Calculated properties

Q: What does binary-encounter-Bethe (BEB) theory on G0W0 levels//ωB97X-D3(BJ) give for gaseous CF2ClBr (name: bromochlorodifluoromethane) (remark: not checked against measurements)?
A: The total electron ionization cross section at 12 eV is 0.0896 Å², the total electron ionization cross section at 15 eV is 1.11 Å², the total electron ionization cross section at 20 eV is 3.21 Å², the total electron ionization cross section at 30 eV is 6.60 Å², the total electron ionization cross section at 50 eV is 9.72 Å² and the total electron ionization cross section at 70 eV is 10.6 Å².

Task: estimate the binary-encounter-Bethe (BEB) theory on Hartree-Fock orbitals with an ωB97M-V threshold result for gaseous BN (name: boron mononitride) (remark: not checked against measurements).
Answer: total electron ionization cross section at 12 eV 0.0349 Å²

Task: estimate the binary-encounter-Bethe (BEB) theory on G0W0 levels//ωB97X-D3(BJ) result for gaseous (CH2SiH2)3 (name: 1,3,5-trisilacyclohexane) (remark: not checked against measurements).
Answer: total electron ionization cross section at 12 eV 0.554 Å², total electron ionization cross section at 15 eV 3.35 Å², total electron ionization cross section at 20 eV 8.70 Å², total electron ionization cross section at 30 eV 15.8 Å², total electron ionization cross section at 50 eV 20.5 Å² and total electron ionization cross section at 70 eV 21.0 Å²

Q: What does binary-encounter-Bethe (BEB) theory on G0W0 levels//ωB97X-D3(BJ) give for gaseous butyrolactone (name: γ-butyrolactone) (remark: not checked against measurements)?
A: The total electron ionization cross section at 12 eV is 0.154 Å², the total electron ionization cross section at 15 eV is 0.922 Å², the total electron ionization cross section at 20 eV is 3.26 Å², the total electron ionization cross section at 30 eV is 7.27 Å², the total electron ionization cross section at 50 eV is 11.1 Å² and the total electron ionization cross section at 70 eV is 12.2 Å².

Task: estimate the binary-encounter-Bethe (BEB) theory on G0W0 levels//ωB97X-D3(BJ) result for gaseous TaCl5(py) (name: pentachloro(pyridine)tantalum) (remark: not checked against measurements).
Answer: total electron ionization cross section at 12 eV 0.997 Å², total electron ionization cross section at 15 eV 5.47 Å², total electron ionization cross section at 20 eV 13.7 Å², total electron ionization cross section at 30 eV 24.9 Å², total electron ionization cross section at 50 eV 33.5 Å² and total electron ionization cross section at 70 eV 35.0 Å²

Task: estimate the binary-encounter-Bethe (BEB) theory on G0W0 levels//ωB97X-D3(BJ) result for gaseous (SiH3)2O (name: disiloxane) (remark: not checked against measurements).
Answer: total electron ionization cross section at 12 eV 0.0472 Å², total electron ionization cross section at 15 eV 1.04 Å², total electron ionization cross section at 20 eV 3.49 Å², total electron ionization cross section at 30 eV 6.95 Å², total electron ionization cross section at 50 eV 9.47 Å² and total electron ionization cross section at 70 eV 9.88 Å²

Q: What does binary-encounter-Bethe (BEB) theory on G0W0 levels//ωB97X-D3(BJ) give for gaseous GaMe2(CF3) (name: dimethyl(trifluoromethyl)gallium) (remark: not checked against measurements)?
A: The total electron ionization cross section at 12 eV is 0.229 Å², the total electron ionization cross section at 15 eV is 0.928 Å², the total electron ionization cross section at 20 eV is 3.58 Å², the total electron ionization cross section at 30 eV is 8.05 Å², the total electron ionization cross section at 50 eV is 12.4 Å² and the total electron ionization cross section at 70 eV is 13.8 Å².

Task: estimate the binary-encounter-Bethe (BEB) theory on G0W0 levels//ωB97X-D3(BJ) result for gaseous TiO(OH)2 (name: dihydroxooxotitanium) (remark: not checked against measurements).
Answer: total electron ionization cross section at 12 eV 0.0245 Å², total electron ionization cross section at 15 eV 1.06 Å², total electron ionization cross section at 20 eV 2.96 Å², total electron ionization cross section at 30 eV 5.66 Å², total electron ionization cross section at 50 eV 8.23 Å² and total electron ionization cross section at 70 eV 9.14 Å²

Q: What does binary-encounter-Bethe (BEB) theory on G0W0 levels//ωB97X-D3(BJ) give for gaseous [NbCl5]2 (name: niobium pentachloride dimer) (remark: not checked against measurements)?
A: The total electron ionization cross section at 12 eV is 0.531 Å², the total electron ionization cross section at 15 eV is 5.83 Å², the total electron ionization cross section at 20 eV is 16.9 Å², the total electron ionization cross section at 30 eV is 30.7 Å², the total electron ionization cross section at 50 eV is 41.2 Å² and the total electron ionization cross section at 70 eV is 42.9 Å².